Calculated properties

1. Ni9CuZn2 in P4/mmm: DFT-r2SCAN net magnetization 0.39 Bohr magnetons per atom
2. BiBa<sub>2</sub>Li<sub>2</sub>P in P-6m2, No. 187: r²SCAN+rVV10 average Bader charge of Li 0.85 e, average Bader charge of Ba 1.27 e, average Bader charge of Bi -2.09 e, average Bader charge of P -2.16 e
3. TiMnPd14 in P4/mmm: DFT-r2SCAN intraband plasma frequency 4.26 eV, rms electron group velocity at E<sub>F</sub> 3.56 ×10⁵ m/s, ρ<sub>0</sub> × λ 11.7 ×10⁻¹⁶ Ω m², ħω_p,min 3.83 eV, maximum plasma frequency 4.46 eV, ρ<sub>0λ</sub> along the best axis 11.0 ×10⁻¹⁶ Ω m²
4. Ga<sub>4</sub>Zn<sub>3</sub>Ca<sub>2</sub>Ge in P-4m2, No. 115: DFT-r2SCAN color coordinate L* 81, a* coordinate in CIELAB color space 2, yellowness (b*) -1, chroma C* 2
5. AuCo<sub>5</sub>S<sub>8</sub> in F-43m, No. 216: DFT-r2SCAN atomic volume 15.6 Å³ per atom
6. GaAuLa<sub>2</sub> in P2<sub>1</sub>/m, No. 11: DFT-r2SCAN atomic volume 28.1 Å³ per atom
7. Zr<sub>2</sub>P in Cmmm, No. 65: DFT-r2SCAN 4d-projected local density of states at the Fermi level per eV per zirconium atom 0.87, 3p-projected local density of states at the Fermi level per eV per phosphorus atom 0.093
8. ErPbCsCl<sub>6</sub> in P312, No. 149: r²SCAN+rVV10 DOS effective mass m<sub>d</sub>* of the conduction band 2.4 m_e, conduction band effective density of states N<sub>c</sub> at 300 K 9.4e+19 per cm³, energy offset of the second conduction band from the first 0.29 eV, effective mass (holes) 9.4 m_e, valence band DOS mass 8.9 m_e, N<sub>V</sub> (300 K) 6.6e+20 per cm³